DFT results

With PBEsol ΔSCF on r2SCAN+rVV10 geometries, we obtain for a surface Al atom (bonded to 2 O, and to F and C of the adsorbate; 0.1 Å above the adsorbate-free surface's top heavy atom) beside reacted CF2 (split into CF (on Al and O) and F (on Al)) on bare a-Al2O3 (coverage 0.90 per nm²) (remark: its lab check passed, but had no case like this; one small patch, and a learned potential made the glass; its calibration, in a metal, may not carry over; other products may be lower) an EB(Al 2p3/2) (adsorbate-free surface E_vac = 0, calibrated to one experimental line) of 79.29 eV.

With r2SCAN ΔSCF on r2SCAN+rVV10 geometries, we obtain for a surface Al atom (bonded to 6 Al, and to F of the adsorbate; 0.4 Å above the adsorbate-free surface's top heavy atom) beside reacted hexafluorobutadiene (split into 2 × F (on Al) and C4F4 (on Al)) on bare Al(111) (coverage 0.91 per nm²) (remark: its lab check passed, but had no case like this; other products may be lower) an Al 2p3/2 binding energy (referenced to the Fermi level, calibrated to one measured line) of 72.85 eV, an EB(Al 2p3/2) − EB(substrate Al 2p3/2) of 0.20 eV, an initial-state contribution to the Al 2p3/2 core-level shift relative to the substrate peak of -0.09 eV and a final-state component of the Al 2p3/2 CLS (referenced to the substrate line) of 0.29 eV.